GaPd2U [Pnma] by r2SCAN -> electrons per atom (filled shells, U 6d) 2.4, band centre from the Fermi level (filled shells, U 6d) -2.86 eV, electrons per atom (filled shells, U 5f) 3.0, band centre from the Fermi level (filled shells, U 5f) -0.50 eV, electrons per atom (filled shells, Pd 4d) 9.2, band centre from the Fermi level (filled shells, Pd 4d) -3.53 eV
Y2LaSr3Te6 [C2/m] by r²SCAN+rVV10 -> electrons per atom (filled shells, Te 5p) 4.9, band centre from the Fermi level (filled shells, Te 5p) -4.07 eV
C15H12Au2Cl6N4 [P-1] by r²SCAN+rVV10 -> electrons per atom (filled shells, Au 5d) 8.9, band centre from the valence band top (filled shells, Au 5d) -4.37 eV, electrons per atom (filled shells, C 2p) 2.8, band centre from the valence band top (filled shells, C 2p) -4.94 eV, electrons per atom (filled shells, N 2p) 3.1, band centre from the valence band top (filled shells, N 2p) -6.07 eV
Pt4GeSi3 [Pm] by r2SCAN -> electrons per atom (filled shells, Si 3p) 2.7, band centre from the Fermi level (filled shells, Si 3p) -5.23 eV
CsNpO4 [P4/mmm] by r2SCAN -> electrons per atom (filled shells, Cs 5p) 5.9, band centre from the valence band top (filled shells, Cs 5p) -7.05 eV, electrons per atom (filled shells, Np 6d) 1.7, band centre from the valence band top (filled shells, Np 6d) -3.63 eV, electrons per atom (filled shells, Np 5f) 3.5, band centre from the valence band top (filled shells, Np 5f) -2.39 eV
InTiPd2 [P4/mmm] by r2SCAN -> electrons per atom (filled shells, Pd 4d) 9.3, band centre from the Fermi level (filled shells, Pd 4d) -3.63 eV, electrons per atom (filled shells, Ti 3d) 2.7, band centre from the Fermi level (filled shells, Ti 3d) -2.36 eV, electrons per atom (filled shells, In 5s) 1.1, band centre from the Fermi level (filled shells, In 5s) -6.17 eV
NpYLi2F8 [I-4] by r²SCAN+U -> electrons per atom (filled shells, F 2p) 5.6, band centre from the valence band top (filled shells, F 2p) -5.89 eV
NiCo3Zr2 [R-3m] by r2SCAN -> electrons per atom (filled shells, Zr 4d) 3.2, band centre from the Fermi level (filled shells, Zr 4d) -2.61 eV, electrons per atom (filled shells, Co 3d) 7.7, band centre from the Fermi level (filled shells, Co 3d) -2.68 eV, electrons per atom (filled shells, Ni 3d) 8.8, band centre from the Fermi level (filled shells, Ni 3d) -2.29 eV
Mn2HfTe4 [C2/m] by r²SCAN+rVV10 -> electrons per atom (filled shells, Mn 3d) 5.4, band centre from the valence band top (filled shells, Mn 3d) -3.39 eV, electrons per atom (filled shells, Hf 5d) 2.9, electrons per atom (filled shells, Te 5s) 1.8, band centre from the valence band top (filled shells, Te 5s) -11.34 eV, electrons per atom (filled shells, Te 5p) 4.6
RhAgO3 [R-3] by r2SCAN -> electrons per atom (filled shells, Ag 4d) 9.6, band centre from the Fermi level (filled shells, Ag 4d) -2.79 eV, electrons per atom (filled shells, Rh 4d) 6.9, band centre from the Fermi level (filled shells, Rh 4d) -3.74 eV, electrons per atom (filled shells, O 2p) 4.8, band centre from the Fermi level (filled shells, O 2p) -4.06 eV
Fe2ScCaSi2C [Cm] by r2SCAN -> electrons per atom (filled shells, Sc 3d) 1.8, band centre from the Fermi level (filled shells, Sc 3d) -2.32 eV, electrons per atom (filled shells, Fe 3d) 7.0, band centre from the Fermi level (filled shells, Fe 3d) -2.31 eV, electrons per atom (filled shells, Si 3p) 3.2, band centre from the Fermi level (filled shells, Si 3p) -3.18 eV
Y4SrSe5 [C2/m] by r²SCAN+rVV10 -> electrons per atom (filled shells, Y 4d) 2.2, electrons per atom (filled shells, Se 4p) 4.7, band centre from the Fermi level (filled shells, Se 4p) -5.04 eV
CuRh14Mn [P4/mmm] by r2SCAN -> electrons per atom (filled shells, Mn 3d) 5.5, band centre from the Fermi level (filled shells, Mn 3d) -2.95 eV, electrons per atom (filled shells, Rh 4d) 8.2, band centre from the Fermi level (filled shells, Rh 4d) -3.00 eV, electrons per atom (filled shells, Cu 3d) 9.7, band centre from the Fermi level (filled shells, Cu 3d) -2.65 eV
TaEuBa2O6 [R-3] by r2SCAN -> electrons per atom (filled shells, Ba 5p) 5.9, band centre from the valence band top (filled shells, Ba 5p) -11.31 eV, electrons per atom (filled shells, Eu 5d) 1.4, band centre from the valence band top (filled shells, Eu 5d) -2.98 eV, electrons per atom (filled shells, Eu 4f) 6.2, band centre from the valence band top (filled shells, Eu 4f) -0.90 eV
V2MnRb2O7 [P4_2/mnm] by r²SCAN+U -> electrons per atom (filled shells, O 2p) 4.9, band centre from the valence band top (filled shells, O 2p) -2.98 eV
GaRhMnNb [F-43m] by r2SCAN -> electrons per atom (filled shells, Nb 4d) 4.2, band centre from the Fermi level (filled shells, Nb 4d) -3.01 eV, electrons per atom (filled shells, Mn 3d) 5.7, band centre from the Fermi level (filled shells, Mn 3d) -2.57 eV, electrons per atom (filled shells, Rh 4d) 8.2, band centre from the Fermi level (filled shells, Rh 4d) -3.60 eV
TlLaTiS4 [P21/m] by r²SCAN+rVV10 -> electrons per atom (filled shells, Tl 6s) 1.9, band centre from the valence band top (filled shells, Tl 6s) -3.48 eV, electrons per atom (filled shells, Tl 6p) 0.8, electrons per atom (filled shells, La 5d) 1.7, electrons per atom (filled shells, La 4f) 0.2, band centre from the valence band top (filled shells, La 4f) -1.19 eV
La5Sb2 [C2/c] by r²SCAN+rVV10 -> electrons per atom (filled shells, La 5d) 2.2, band centre from the Fermi level (filled shells, La 5d) -1.37 eV, electrons per atom (filled shells, La 4f) 0.1, band centre from the Fermi level (filled shells, La 4f) -1.26 eV, electrons per atom (filled shells, Sb 5s) 1.4, band centre from the Fermi level (filled shells, Sb 5s) -9.35 eV
SnFrSbTe3 [P2_1/m] by r²SCAN+rVV10 -> electrons per atom (filled shells, Sn 5s) 1.7, band centre from the valence band top (filled shells, Sn 5s) -6.53 eV, electrons per atom (filled shells, Sn 5p) 2.2, electrons per atom (filled shells, Sb 5s) 2.0, band centre from the valence band top (filled shells, Sb 5s) -8.62 eV, electrons per atom (filled shells, Sb 5p) 2.6
C10H12O14Y2 [P-1] by r²SCAN+rVV10 -> electrons per atom (filled shells, Y 4d) 1.1, band centre from the valence band top (filled shells, Y 4d) -3.78 eV, electrons per atom (filled shells, H 1s) 0.6, band centre from the valence band top (filled shells, H 1s) -4.98 eV, electrons per atom (filled shells, C 2p) 2.3, band centre from the valence band top (filled shells, C 2p) -4.90 eV
cobalt monoboride [I4_1/amd] by r2SCAN -> electrons per atom (filled shells, Co 3d) 7.8, band centre from the Fermi level (filled shells, Co 3d) -2.32 eV, electrons per atom (filled shells, B 2p) 2.7, band centre from the Fermi level (filled shells, B 2p) -5.64 eV
PaCoTlSe3 [Cmcm] by r²SCAN+rVV10 -> electrons per atom (filled shells, Pa 5f) 1.8, band centre from the Fermi level (filled shells, Pa 5f) -1.60 eV, electrons per atom (filled shells, Se 4p) 4.4, band centre from the Fermi level (filled shells, Se 4p) -3.73 eV
C14H14BrNO [P-1] by r²SCAN+rVV10 -> electrons per atom (filled shells, N 2p) 2.8, band centre from the valence band top (filled shells, N 2p) -7.18 eV, electrons per atom (filled shells, Br 4p) 5.7, band centre from the valence band top (filled shells, Br 4p) -0.59 eV
Sr2Ti6O11N2 [Cm] by r2SCAN -> electrons per atom (filled shells, Ti 3d) 2.0, band centre from the valence band top (filled shells, Ti 3d) -3.54 eV, electrons per atom (filled shells, O 2p) 5.0, band centre from the valence band top (filled shells, O 2p) -3.11 eV, electrons per atom (filled shells, N 2p) 4.1, band centre from the valence band top (filled shells, N 2p) -1.67 eV
ScIn2F5 [C2/c] by r2SCAN -> electrons per atom (filled shells, F 2p) 5.6, band centre from the valence band top (filled shells, F 2p) -5.05 eV
ScHfTi [P-6m2] by r2SCAN -> electrons per atom (filled shells, Sc 3d) 2.0, band centre from the Fermi level (filled shells, Sc 3d) -1.11 eV, electrons per atom (filled shells, Hf 5d) 3.1, band centre from the Fermi level (filled shells, Hf 5d) -1.29 eV, electrons per atom (filled shells, Ti 3d) 2.9, band centre from the Fermi level (filled shells, Ti 3d) -0.90 eV
Pb2TlSbO6 [C2/c] by r2SCAN -> electrons per atom (filled shells, Pb 6p) 0.9, band centre from the valence band top (filled shells, Pb 6p) -2.86 eV, electrons per atom (filled shells, Sb 5s) 0.7, band centre from the valence band top (filled shells, Sb 5s) -8.02 eV, electrons per atom (filled shells, Sb 5p) 1.1, band centre from the valence band top (filled shells, Sb 5p) -4.74 eV
C16H11MnMoO9S2 [P-1] by r²SCAN+rVV10 -> electrons per atom (filled shells, C 2p) 2.5, band centre from the valence band top (filled shells, C 2p) -5.61 eV, electrons per atom (filled shells, O 2p) 4.4, band centre from the valence band top (filled shells, O 2p) -5.36 eV, electrons per atom (filled shells, S 3p) 4.2, band centre from the valence band top (filled shells, S 3p) -3.15 eV
SrGe3S4 [Pm] by r2SCAN -> electrons per atom (filled shells, Ge 4s) 1.7, band centre from the valence band top (filled shells, Ge 4s) -7.00 eV, electrons per atom (filled shells, Ge 4p) 2.0, electrons per atom (filled shells, S 3p) 4.7, band centre from the valence band top (filled shells, S 3p) -3.02 eV
RbSrPO4 [Pnma] by r2SCAN -> electrons per atom (filled shells, Rb 4p) 6.0, band centre from the valence band top (filled shells, Rb 4p) -8.56 eV, electrons per atom (filled shells, P 3p) 1.1, band centre from the valence band top (filled shells, P 3p) -4.48 eV, electrons per atom (filled shells, O 2p) 5.1, band centre from the valence band top (filled shells, O 2p) -2.17 eV
Ba4Sr2Ca5 [C2/m] by r2SCAN -> electrons per atom (filled shells, Ba 5p) 6.0, band centre from the Fermi level (filled shells, Ba 5p) -14.67 eV
Ba2MgUO6 [Fm-3m] by r2SCAN -> electrons per atom (filled shells, Ba 5p) 5.9, band centre from the valence band top (filled shells, Ba 5p) -10.79 eV, electrons per atom (filled shells, U 6d) 1.9, band centre from the valence band top (filled shells, U 6d) -2.93 eV, electrons per atom (filled shells, U 5f) 2.5, band centre from the valence band top (filled shells, U 5f) -1.79 eV